{"compound": "Ag2HgGeTeS3", "space_group": "Cm", "method": "r2SCAN+rVV10 and r2SCAN", "remark": "signs depend on the cell's orientation", "piezoelectric coefficient e11 [C/m²]": -0.02, "piezoelectric coefficient e12 [C/m²]": 0.37, "piezoelectric coefficient e13 [C/m²]": 0.27, "piezoelectric coefficient e15 [C/m²]": 0.32, "piezoelectric coefficient e24 [C/m²]": -0.52, "piezoelectric coefficient e26 [C/m²]": 0.04}
{"compound": "AuCd-type IrMo", "system": "at 300 kelvin", "method": "r2SCAN", "remark": "metallic, and in good metals electrons carry most of the heat; the lattice part leaves out scattering by electrons, so may be too high", "electronic thermal conductivity from the Wiedemann–Franz law at 300 K [W/mK]": 64, "κph [W/mK]": 21, "lattice thermal conductivity without isotope scattering [W/mK]": 25, "lattice thermal conductivity at a grain size of 100 nm [W/mK]": 14, "lattice heat diffusivity [mm²/s]": 7.8, "volumetric heat capacity at constant volume [MJ/(m³ K)]": 2.66, "Cv-weighted anharmonic phonon linewidth as % of frequency": 0.35}
{"compound": "InGa2AlO6", "space_group": "C2/c", "system": "electrons", "method": "HSE06 + SOC", "Seebeck coefficient at 600 K and a carrier concentration of 1e+18 cm⁻³ [μV K⁻¹]": -428, "Seebeck coefficient at 600 K and a carrier concentration of 1e+19 cm⁻³ [μV K⁻¹]": -236, "Seebeck coefficient at 600 K and a carrier concentration of 1e+20 cm⁻³ [μV K⁻¹]": -82}
{"compound": "LaAs2P3", "space_group": "P21/m, monoclinic", "method": "r2SCAN", "root-mean-square displacement of La along one axis at 298 K [Å]": 0.106, "root-mean-square displacement of As along one axis at 298 K [Å]": 0.116, "root-mean-square displacement of P along one axis at 298 K [Å]": 0.096}
{"compound": "zinc platinocyanide", "space_group": "P42/mcm, tetragonal", "method": "r2SCAN", "remark": "without LO-TO splitting", "highest phonon wavenumber at q = 0 (without LO–TO splitting) [cm-1]": 2293}
{"compound": "GdCrO3", "space_group": "Pnma", "method": "r2SCAN+U and HSE06", "frequency of the highest polar LO mode [cm-1]": 713}
{"compound": "Rb2TiI6O18", "space_group": "R-3, rhombohedral", "method": "r2SCAN", "root mean square atomic displacement (Rb, ∥ c, 298 K) [Å]": 0.136, "rms displacement of Rb perpendicular to c at 298 K [Å]": 0.133, "root mean square atomic displacement (Ti, ∥ c, 298 K) [Å]": 0.107, "rms displacement of Ti perpendicular to c at 298 K [Å]": 0.098, "root mean square atomic displacement (I, ∥ c, 298 K) [Å]": 0.102, "rms displacement of I perpendicular to c at 298 K [Å]": 0.099}
{"compound": "scandium sesquitelluride", "space_group": "R-3, rhombohedral", "system": "mobile holes (h⁺)", "method": "HSE06 + SOC", "Seebeck coefficient at 300 K and a carrier concentration of 1e+18 cm⁻³ [μV K⁻¹]": 342, "Seebeck coefficient at 300 K and a carrier concentration of 1e+19 cm⁻³ [μV K⁻¹]": 170, "Seebeck coefficient at 300 K and a carrier concentration of 1e+20 cm⁻³ [μV K⁻¹]": 55}